Simulation summary

## Ca$_{2}$ZnBi$_{2}$ [Cmc2$_{1}$, orthorhombic]
r²SCAN+rVV10 shifted to the HSE06 gap results
zero-frequency electronic refractive index: 3.81
high-frequency relative permittivity: 14.5
index of refraction n for 589 nm light: 4.76
long-wavelength Δn: 0.105
Δn at 589 nm: 0.256
threshold energy for direct absorption of 1 per micrometer: 0.49 eV

## C$_{8}$H$_{17}$B$_{10}$NO [P2$_{1}$, monoclinic]
r²SCAN+rVV10 shifted to the HSE06 gap results
zero-frequency electronic refractive index: 1.73
high-frequency relative permittivity: 3.00
index of refraction n for 589 nm light: 1.76
long-wavelength Δn: 0.106
Δn at 589 nm: 0.116
ν$_{d}$: 41

## Cu$_{4}$TiSe$_{4}$ [I$\bar{4}$2m, tetragonal]
r²SCAN shifted to the HSE06 gap results
zero-frequency electronic refractive index: 3.00
high-frequency relative permittivity: 8.99
index of refraction n for 589 nm light: 3.63
long-wavelength Δn: 0.028
Δn at 589 nm: 0.094
threshold energy for direct absorption of 1 per micrometer: 2.46 eV

## Sr$_{2}$Mg$_{2}$Sb$_{3}$ [C2/m, monoclinic]
r²SCAN+rVV10 shifted to the HSE06 gap results
zero-frequency electronic refractive index: 3.11
high-frequency relative permittivity: 9.67
index of refraction n for 589 nm light: 3.47
long-wavelength Δn: 0.300
Δn at 589 nm: 0.084
threshold energy for direct absorption of 1 per micrometer: 1.27 eV

## Tl2Cu2Hf3Se8 [C2/m]
r²SCAN+rVV10 shifted to the HSE06 gap results
zero-frequency electronic refractive index: 3.09
high-frequency relative permittivity: 9.53
index of refraction n for 589 nm light: 3.59
long-wavelength Δn: 0.280
Δn at 589 nm: 0.540
threshold energy for direct absorption of 1 per micrometer: 1.43 eV

## RbLiBeH$_{4}$ [P2$_{1}$/m, monoclinic]
r²SCAN shifted to the HSE06 gap results
zero-frequency electronic refractive index: 1.67
high-frequency relative permittivity: 2.79
index of refraction n for 589 nm light: 1.70
long-wavelength Δn: 0.028
Δn at 589 nm: 0.032
ν$_{d}$: 32

## half-Heusler ScPdBi
r²SCAN shifted to the HSE06 gap + SOC results
zero-frequency electronic refractive index: 4.68
high-frequency relative permittivity: 21.9
index of refraction n for 589 nm light: 4.40
threshold energy for direct absorption of 1 per micrometer: 0.56 eV
theoretical blueshift of the absorption onset from the bandgap: 0.29 eV
threshold energy for direct absorption of 10 per micrometer: 0.98 eV

## rhombohedral LaCoO$_{3}$
r²SCAN+U shifted to the HSE06 gap results
zero-frequency electronic refractive index: 2.45
high-frequency relative permittivity: 6.01
index of refraction n for 589 nm light: 2.63
long-wavelength Δn: 0.049
Δn at 589 nm: 0.067
threshold energy for direct absorption of 1 per micrometer: 2.90 eV